Calculated properties

Crystal	System	Theory	Remark	Result
bilayer of GaSe-type GaInSe2 (Se-In-Ga-Se from the bottom) on SnSe2 in AbC CaaC stacking	stacking written from the bottom layer up, anion sites capitalized, lattice mismatch fully accommodated by strain	DFT (LDA)	not checked against measurements	energy relative to AbC AbbA stacking 82.91 meV per unit cell; interlayer spacing d (between the facing atomic planes) 3.692 angstrom; potential step ΔV (upper minus lower vacuum) 256.2 mV
bilayer of GaSe-type GaInS2 (S-Ga-In-S from the bottom) on ZrS2 in AbC BccB stacking	stacking written from the bottom layer up, anion sites capitalized, lattice mismatch fully accommodated by strain	DFT (LDA)	not checked against measurements	energy relative to AbC AbbA stacking 24.33 meV per unit cell; interlayer spacing d (between the facing atomic planes) 2.968 angstrom; potential step ΔV (upper minus lower vacuum) -361.6 mV; interlayer shear phonon frequency with the layers treated as rigid 13.4 cm-1; interlayer breathing mode of rigid layers 34.3 cm-1
bilayer of GaSe-type Ga2SeTe (Se-Ga-Ga-Te from the bottom) on ZrSe2 in AbC BccB stacking	stacking written from the bottom layer up, anion sites capitalized, lattice mismatch fully accommodated by strain	optB86b-vdW	not checked against measurements; rough, as the gap is nearly or fully closed; sensitive to the choice of valence shells	energy relative to AbC AbbA stacking 23.93 meV per unit cell; interlayer spacing d (between the facing atomic planes) 3.189 angstrom